Simulation summary

MgIn2Se2Te2 [C2], -3.6% biaxial strain in the (001) plane by PBEsol -> electron effective mass 0.12 m₀